DFT results

In experiments on La2O2(SO4) (C2/c), the band gap is 5.3 eV (monoclinic).
Q: What does PBE0 give for La₂O₂(SO₄) [C2/c, monoclinic]?
A: The calculated direct band gap is 7.77 eV.